First-principles data

CoRuSc₂ (110) in P4/mmm, no. 123, 6.6 Å thin film by DFT-PBEsol => surface energy 2.11 J/m2
Br₅CdCs₃ in I4/mcm, no. 140, substitutional aluminum on the cadmium site (AlCd), 1 out of 4 by DFT-HSE06 => lattice constant a 9.731 Å, lattice constant c 16.50 Å, mean distance from the doped site to its 4 nearest neighbours 2.306 Å, change in volume per atom 1.372 %
FeRh₂Ti₃ in P4/mmm, no. 123 by DFT-r2SCAN => volume 14.1 Å³/atom
Ni₂Sc₂Si (100) in Immm, no. 71, 5.8 Å thin film by r2SCAN+rVV10 => density of states within about 0.2 eV of the Fermi level 0.729 states/eV per atom
Al₅Co₄Ir in Cmmm, no. 65 by DFT-r2SCAN => lattice constant a 4.051 Å, lattice constant b 20.19 Å, lattice constant c 2.879 Å, density 7.940 g/cm³, mean distance to the nearest neighbour 2.447 Å, shortest distance between two atoms 2.424 Å
potassium hexafluoroiridate(V) in R-3m, no. 166, (11-20)-oriented surface, 15.2 Å thin film by HISS => electron affinity 6.95 eV
ordered Cd₀.₅Zn₀.₅O in C2/m, no. 12 by MACE-MPA-0 (machine-learned potential) => volume 11.8 Å³/atom
Ir₅Nb₄Zn (101) in P4/mmm, no. 123, 8.5 Å thin film by DFT-r2SCAN => work function 4.18 eV
In₅Pt in C2/m, no. 12, substitutional mercury on the indium site (HgIn) (site 3 of 4), 1 out of 20 by DFT-HSE06 => density of states within about 0.4 eV of the Fermi level 0.230 states/eV per atom
In2Al3N5 in C2, (100) surface, 14.6 Å film by DFT-PBEsol => surface energy 2.70 J/m2
Al₂As₆GaIn₃ in Cm, no. 8, neutral gallium-on-aluminum antisite defect (GaAl) (site 1 of 2), simulation box of 36 atoms by HISS => calculated widest gap near the Fermi level 1.392 eV, calculated gap between filled and empty levels 1.392 eV
lanthanum diselenide (100) in Immm, no. 71, 8.6 Å thin film by DFT-r2SCAN => surface energy 0.67 J/m2